* silicon(IV) oxide (SiO2) [I4_1/amd]: DFT-PBE relative energy vs. the P41212 polymorph 239.8 meV/atom